At the RPBE on rescaled r²SCAN geometries level, a freestanding [110]-oriented nanowire, 0.57 nm in diameter, of purple gold (AuAl2) [Fm-3m, #225] (Al4Au2 per period, 6 atoms in total) (remark: this method missed its lab check on elements' work functions; partly reconstructed from the ideal cut; counted from a Fermi level inside its gap; run without spin, though it may be magnetic) shows a work function of 4.28 eV.
According to DD-PBE0 on HSE06 geometries, Ti on Y's site in cubic Y2O3 [Ia-3] (charge +2, spin 1/2, on the Y site with 6 O at a mean 2.28 Å, about C1 symmetry, nucleus: Ti with 5 O at 1.85 to 2.13 Å, part of the defect, 2.93 Å from the atom with the most spin) (remark: not checked against measurements) has a quadrupole coupling eQVzz/h of ⁴⁷Ti of 18.6 MHz.
At the hybrid DFT (HSE06) level, Mg on Ga's site next to Mg on Ga's site in β-Ga2O3 [C2/m] (charge +1, spin 3/2, on the Ga site with 6 O at a mean 2.00 Å and the Ga site with 6 O at a mean 2.00 Å, about C1 symmetry, nucleus: Mg with 6 O at 1.97 to 2.15 Å, part of the defect, 2.15 Å from the atom with the most spin) shows a quadrupole coupling eQVzz/h of ²⁵Mg of -10.0 MHz, a field-gradient asymmetry η of 0.78, a net spin on the atom (in its Voronoi cell) of -0.008 electrons, a net s spin on the atom (in its PAW sphere) of -0.002 electrons, a net p spin on the atom (in its PAW sphere) of -0.002 electrons and a net d spin on the atom (in its PAW sphere) of -0.001 electrons.
According to hybrid DFT (HSE06), an O atom (bonded to 1 H at 0.96 Å, 1 Si at 1.67 Å and 1 Zr at 2.28 Å; bonded to the added H; 1.6 Å into the amorphous SiO2 from the interface) at interstitial H (charge +1; 2.0 Å into the amorphous SiO2 from the interface) in a stack of amorphous ZrO2 on amorphous SiO2 (remark: one small model of the interface) has an intrinsic-atomic-orbital (IAO) charge of O (ground state) of -0.79 e.